DFT results

* clean GaN(10-10) surface, surface Ga atom (bonded to 3 N, and to O of the adsorbate; level with the adsorbate-free surface's top heavy atom) beside intact adsorbed AlMe2(OiPr), coverage = 1.01/nm2: r2SCAN+rVV10 (remark: at best metastable, as a reacted form is lower) d_min(Ga–N) 1.86 angstrom, longest Ga-N bond distance 1.96 angstrom, bond length between surface Ga and adsorbate O 1.93 angstrom